Computed values

As2Fe2U (I4/mmm) by r2SCAN meta-GGA -> volume per atom 17 Å³ per atom
Co4Zn (P3m1) by r2SCAN meta-GGA -> volume per atom 11 Å³ per atom